Calculated properties

compound, space group, system, method, remark, result
NaLaHf₂O₆, #123, -, WC, -, cell volume per atom 13.6 Å³/atom
NbBSn₂, #160, -, PET-OMat-S (machine-learned potential), -, cell volume per atom 19.4 Å³/atom
ordered W₀.₂₅Mo₀.₇₅O₃, -, two-dimensional (2D) nanosheet, HSE06@PBE, doubtful, VBM depth below vacuum 9.67 eV
CaCdZnSb2, P3m1, -1% biaxial strain in the (0001) plane, SevenNet-0 (machine-learned potential), -, cell volume per atom 28.0 Å³/atom
AgCuAl2, P2/m, -2.4% biaxial strain in the (001) plane, EAM (force field), doubtful: it relaxed to a cell whose proportions differ from the given one's by over 8%; without LO-TO splitting, highest optical phonon frequency at Γ 321 cm^-1
ZrWN₂, #187, at 7.5 GPa, GGA-PBEsol, -, a 2.932 Å; unit-cell parameter c 5.674 Å; density 11.91 g/cm3; average distance from each atom to its closest neighbor 2.164 Å
body-centered cubic columbium, -, -, GGA-PBEsol, -, DOS within ~0.2 eV of E_F 1.475 states/eV per atom; mean Fermi velocity ⟨v_F⟩ 5.752 10⁵ m/s; total energy with respect to the P6/mmm structure -211.1 meV/atom
Zn₄SSe₂Te, #25, +2% uniaxial strain along [100], vdW-DF-cx, -, computed E_g 1.17 eV
SnWO₅, #9, -, AM05, doubtful, conduction-band effective mass 1.40 m0
Zr₃CN, #148, +0.8% uniaxial strain along [0001], GGA-PBEsol, -, cell volume per atom 14.6 Å³/atom
MgZnO2, R3m, -, GGA-PBEsol, -, second-order elastic constant C33 223.6 GPa; second-order elastic constant C44 36.22 GPa
PtNiGeSi, #6, +3% biaxial strain in the (001) plane, PET-OMat-S (machine-learned potential), -, elastic strain energy 16.20 meV/atom; half-trace of the in-plane stress tensor (compression negative) 5.638 GPa
ordered Sc₀.₅In₀.₅N, #123, +1% uniaxial strain along [110], LDA, -, elastic strain energy 1.009 meV/atom; uniaxial tensile stress (negative in compression) 2.725 GPa
RuCo₃, #36, -, SevenNet-0 (machine-learned potential), -, formation energy per atom 0.10 eV per atom
MgZnSSe, R3m, on the lattice of CdZnSSe, GGA-PBEsol, -, average distance from each atom to its closest neighbor 2.413 Å; average distance from the Mg site to its 4 nearest neighbors 2.510 Å
Ge4SSe2Te, Pm, "-2.25% uniaxial strain along [010], other dimensions held", B3PW91, -, computed E_g 1.25 eV